Simulation summary

HSE06-D3(BJ)//r2SCAN+rVV10 gives the reaction [C2H3O2]* + Ru(C6H6)(chd) → [C2H3O2]Ru(C6H6)* + chd (Ru(C6H6)(chd) = (benzene)(1,3-cyclohexadiene)ruthenium) at a full inhibitor layer of acetic acid (bound by AcOH + NH2* → C2H3O2* + NH3; 4.3 per nm²), less one molecule per cell, on amorphous Si3N4 with 4.3 NH2 and 4.3 NH per nm² (1.16 nm² cell) (remark: not checked against measurements; from a constrained structure, not a true saddle; its edge-sharing tetrahedra may be unusually reactive; one patch of a glass that a learned potential made; the slab has a lower form; the true top may be higher) an E$_{TS}$ − E(separated reactants) of 2.24 eV and an E$_{TS}$ − E$_{IS}$, with the adsorbed state as initial state (IS) of 3.08 eV.
r2SCAN+rVV10 gives the reaction Ru(EtCp)2 → C14H17Ru* + H* (by C-H scission, on the surface's metal atoms; Ru(EtCp)2 = bis(ethylcyclopentadienyl)ruthenium) at a full inhibitor layer of butylphosphonic acid (bound by BuPO3H2 → PC4H10O3* + ½ H2; 5.6 per nm²) on clean TiN(100) (1.78 nm² periodic slab model) (remark: not checked against measurements; a surface atom is drawn up, over an unknown barrier; from a constrained structure, not a true saddle; its electronic state is in doubt) an E$_{TS}$ − E(separated reactants) of 9.42 eV, an E$_{TS}$ − E$_{IS}$, with the adsorbed state as initial state (IS) of 9.88 eV and a ΔE$_{TS}$ = E$_{TS}$(with inhibitor) − E$_{TS}$(without inhibitor), best site on each surface of 9.10 eV.